Task: estimate the RPBE result for V dopant at the coincident-lattice interphase boundary between Cu(111) and body-centred cubic Ta(110) (one solute atom per 0.78 nm², matched at 14:10 surface cells, rotated by 10.2°, Ta strained by 3.1% and -2.7%) (remark: not checked against measurements; an idealized interface, with no sites tried inside the Ta).
Answer: minimum segregation energy over all sites, relative to a substitutional site in bulk Cu (negative if bound) -0.48 eV